hexagonal silver gold aluminum oxide (AgAuAl2O4) (No. 187), neutral silver vacancy (V_Ag), 32 atoms per supercell, pure elements as reference by optB88-vdW (remark: doubtful: it includes the strain energy of another functional's geometry) → defect formation enthalpy ΔH_f 0.6 eV
BaBi2F12 (P-1) by SevenNet-l3i5+D3(BJ) (machine-learned potential) (remark: without LO-TO splitting) → highest optical phonon frequency at Γ 563 1/cm